TM run on IrPt23Ag8 (P4/mmm, #123) finished: density of states within about 0.4 eV of the Fermi energy = 0.866 states/eV per atom
HSE12s run on Nb14ZnSn (P4/mmm, #123), V_Nb^{×} center (site 5 of 5), supercell of 32 atoms finished: density of states within about 0.4 eV of the Fermi energy = 0.878 states/eV per atom
hybrid DFT (HSE06) run on HfMoSi4 (P4/mmm, #123), V_Mo^{×} center, supercell of 24 atoms finished: density of states within about 0.4 eV of the Fermi energy = 0.284 states/eV per atom
r2SCAN+SOC run on Rh5In7 (I4mm, #107) finished: density of states within about 0.4 eV of the Fermi energy = 0.559 states/eV per atom
r2SCAN+rVV10 run on BaIrNiCu (R3m, #160) finished: density of states within about 0.4 eV of the Fermi energy = 0.717 states/eV per atom
DFT (r2SCAN) run on Nb5B2P (Fmmm, #69), As_P center, 1 out of 4 finished: density of states within about 0.4 eV of the Fermi energy = 0.267 states/eV per atom
r2SCAN+rVV10 run on WMo2VSe8 (P3m1, #156), Vac_Se^{×} center (site 5 of 8), supercell of 36 atoms finished: density of states within about 0.4 eV of the Fermi energy = 0.146 states/eV per atom, spin polarization ratio near the Fermi energy = -18.31 %, net magnetic moment of the simulation cell (spin only) = 2.953 Bohr magnetons, max. atomic spin moment ms = 1.080 Bohr magnetons
DFT (PBEsol) run on Pt3NiAl5 (P3m1), neutral Ni interstitial, 36-atom cell finished: density of states within about 0.4 eV of the Fermi energy = 0.537 states/eV per atom